First-principles data

At the DFT (r2SCAN) level, the (110) surface of B2 TiCo (Pm-3m) (ending in TiCo over TiCo) shows an outward relaxation of surface Co atoms relative to the slab center of -0.22 angstrom and an outward relaxation of surface Ti atoms relative to the slab center of 0.05 angstrom.
According to DFT (r2SCAN), a vacancy of As next to interstitial H in zinc-blende AlAs (F-43m) has a binding energy for (V_As-Hᵢ) (q = +2) formed from V_As (q = +1) + Hᵢ (q = +1) (> 0 is attractive) of 1.55 eV, a binding energy for (V_As-Hᵢ) (q = 0) formed from V_As (q = +1) + Hᵢ (q = -1) (> 0 is attractive) of 1.85 eV, a binding energy for (V_As-Hᵢ) (q = -1) formed from V_As (q = 0) + Hᵢ (q = -1) (> 0 is attractive) of 1.44 eV and a binding energy for (V_As-Hᵢ) (q = -2) formed from V_As (q = -1) + Hᵢ (q = -1) (> 0 is attractive) of 0.85 eV.
According to r²SCAN+rVV10, a TeSe₂(01-18) slab (R-3m, rhombohedral) (top layer Se, then Te) has an outward relaxation of surface Se atoms relative to the slab center of -0.02 angstrom.
At the DFT (r2SCAN) level, an orthorhombic manganese phosphide(100) slab (Pnma, orthorhombic) (top layer P, then Mn and, on the other side, top layer P, then 2 Mn) shows an average surface formation energy of 2.03 J/m² and a half the trace of the mean surface stress tensor (tensile positive) of 0.0 N/m.